ωB97X-D3(BJ) gives the gas-phase protonolysis TS for In(CH₃)F₂ + HF → InF₃ + CH₄ (singlet pathway) a length of the breaking In–C bond of 2.28 Å, a breaking-bond In-C MBO of 0.65, a length of the breaking H–F bond of 1.20 Å, a breaking-bond H-F MBO of 0.40, a r_In–F (forming bond) of 2.14 Å and a Mayer bond order of the developing indium–fluorine bond of 0.43.